When La2SnSi3Sb2 (Fmmm) is calculated with DFT-PBEsol, the atomic volume is 23 Å³ per atom. When AgCu2PTe4 (I-42m) is calculated with DFT-PBEsol, the formation energy is 0.0 eV atom⁻¹. We ran HSE06+BSE on TlCl (#63) and found that its index of refraction n at a wavelength of 589 nm accounting for electron-hole attraction is 2.625. In experiments on TlCl (cubic, Pm-3m), the refractive index is 2.198 (at 750 nm). We ran HSE06+BSE on CsTl2I3 (P-3m1) (on the lattice of CsK2I3) and found that its index of refraction n at a wavelength of 589 nm accounting for electron-hole attraction is 2.438. When GaSbSSe2 (P3m1) is calculated with DFT (LDA), the formation energy is -0.4 eV atom⁻¹. We ran hybrid DFT (HSE06) on ZnSr<sub>3</sub>O<sub>4</sub> (#65) and found that its computed E<sub>g</sub>^dir is 3.462 eV. We ran DFT (r2SCAN) on MgZn4Se3Te2 (R3m) (+2% biaxial strain in the (0001) plane, other dimensions held) and found that its min. optical phonon freq. at Γ (imag. as negative) is 30.17 1/cm. When K2YBiS4 (P2/m) is calculated with DFT-PBEsol (remark: doubtful), the direction-averaged hole mass m<sub>h</sub> (harmonic mean) is 0.864 mₑ. We ran DFT-PBEsol on InSc<sub>2</sub>YN<sub>4</sub> (#139) (-1% uniaxial strain along [110]) and found that its strain-induced change in total energy is 1.226 meV per atom and its uniaxial tensile stress (negative in compression) is -3.138 GPa. When Sc2PdCu (P4/mmm) is calculated with hybrid DFT (HSE06), the N(E) within ~0.2 eV of E<sub>F</sub> is 0.578 states/eV per atom, the Fermi velocity averaged over the Fermi surface is 5.912 10⁵ m/s, the modulus of rigidity (Hill average) is 41.70 GPa, the Young's modulus (Voigt–Reuss–Hill average) is 110.1 GPa, the C<sub>11</sub> is 153.2 GPa and the C<sub>12</sub> is 74.69 GPa. We ran DFT-PBEsol on MnCoCaGe<sub>2</sub> (#119) (+1% biaxial strain in the (001) plane) and found that its ε<sub>zz</sub> (z normal to the (001) plane) is -0.943 %. We ran DFT (r2SCAN) on AlGaS<sub>3</sub> (#9) and found that its electron effective mass m* is 0.38 mₑ. When AlGa<sub>2</sub>InAs<sub>4</sub> (#111) is calculated with DFT (r2SCAN), the computed energy band gap is 0.9 eV. When VMo2CrO6 (R3) (at 6 GPa) is calculated with hybrid DFT (HSE06), the atomic volume is 9 Å³ per atom. We ran PET-MAD-S 1.6 (machine-learned potential) on NbMo2Al (Ama2) and found that its atomic volume is 16 Å³ per atom. When 10H-SiC (P3m1) is calculated with DFT (r2SCAN), the unit-cell parameter a is 3.078 Å, the c-axis length is 25.18 Å, the density ρ is 3.222 g cm⁻³, the average distance from each atom to its closest neighbor is 1.885 Å, the shortest Si–X distance (X in the first shell) is 1.884 Å and the first-shell Si bond distance (max.) is 1.894 Å. In the lab, it shows a = 3.08, c = 25.18 Å (10H). In the lab, SiC (4H, P63mc) shows a density of 3.2 g/cm³. We ran DFT (r2SCAN) on AgLi<sub>3</sub>Cs<sub>2</sub>Cl<sub>4</sub>I<sub>2</sub> (#1) and found that its mean nearest-neighbour (NN) distance of silver for a coordination number of 2 is 2.582 Å. We ran PET-OMAD-S (machine-learned potential) on HfZr2TiO8 (Cmm2) (remark: without LO-TO splitting) and found that its ω<sub>max</sub>(Γ) is 768 1/cm. When Pd<sub>5</sub>Co (#65) is calculated with hybrid DFT (HSE06), the min. optical phonon freq. at Γ (imag. as negative) is 118.8 1/cm. When LaTlOSe2 (Aem2) (on the lattice of LaInOSe2) is calculated with optB86b-vdW, the computed E<sub>g</sub>^dir is 0.358 eV. We ran DFT (r2SCAN) on TaNa<sub>3</sub>Se<sub>4</sub> (#121) and found that its formation energy is -1.1 eV atom⁻¹. We ran DFT (r2SCAN) on ordered InP<sub>0.75</sub>Sb<sub>0.25</sub> (#38) (+1.5% biaxial strain in the (100) plane) (remark: without LO-TO splitting) and found that its ω<sub>max</sub>(Γ) is 298 1/cm. When Ba<sub>2</sub>H<sub>2</sub>BrI (#99) is calculated with DFT (LDA), the atomic volume is 25 Å³ per atom. When CoRhYP<sub>2</sub> (#119) is calculated with MS-PBEl (remark: not the ground state), the formation energy is -1.0 eV atom⁻¹.